First-principles data

1. B2 AlPd, (110) face, 10.8 Å film: PBEsol γ_surf 1.38 J/m2
2. face-centered cubic palladium, (111) face, 4.5 Å film: PBEsol (remark: doubtful: it includes the strain energy of another functional's geometry) γ_surf 1.74 J/m2; vs expt.: Pd (fcc, Fm-3m): mean surface energy 2.1 J/m²